When gaseous InFCl2⁺ (doublet, cation of: dichlorofluoroindium) is calculated with ωB97X-D3(BJ), the In Hirshfeld charge is 1.03 e, the F Hirshfeld charge is -0.24 e, the Hirshfeld charge q(Cl) per atom is 0.10 e, the Hirshfeld spin on In is 0.00, the Hirshfeld spin on F is 0.00 and the integrated spin density on each Cl atom (Hirshfeld partitioning) is 0.50.
We ran r2SCAN+rVV10 on Rh grown pseudomorphically on V(100) (remark: this method missed its lab check on wetting; the slab's magnetism may be an artefact) and found that its incremental formation energy per atom of layer 1 vs. unstrained bulk metal (negative values indicate wetting) is -1.24 eV, its layer-resolved formation energy per atom, ML 2, relative to unstrained bulk metal is 0.82 eV, its layer-resolved formation energy per atom, ML 3, relative to unstrained bulk metal is 0.04 eV, its areal energy cost of depositing the first monolayer from the bulk metal (negative if favorable) is -2.24 J/m², its adsorption energy per atom of the first monolayer, free-atom reference (positive = exothermic) is 7.03 eV and its energy per atom to bury the first monolayer beneath the top substrate layer is 0.23 eV.